formula, symmetry, system, measured, method, result
β-Ga₂Se₃, -, -, Ga2Se3 (phase not stated): formation enthalpy -406 kJ/mol, PET-OMAD-S (machine-learned potential), ΔEf -0.56 eV atom⁻¹
Ni₂Al₃, -, "thin film exposing the (0001) face, ca. 10 Å thick, outermost aluminum exchanged for indium", -, PBEsol, DOS within ~0.2 eV of EF 0.356 states/eV per atom
NbTaY₂O₈, "C2, monoclinic", "neutral Y monovacancy (site 1 of 2), 24 atoms/cell", -, r²SCAN, average outward movement of the atoms coordinating the defect site 0.147 Å; maximum host-atom displacement 0.275 Å
RbC₈, "P6/mmm, hexagonal", "substitutional N impurity at the C site (site 2 of 2), 4.17% N-doped", -, PBE, lattice constant a 4.960 Å; c-axis length 5.766 Å; average nearest-neighbor distance at the 3-coordinate dopant site 1.427 Å; relative variation of the volume per atom -0.942 %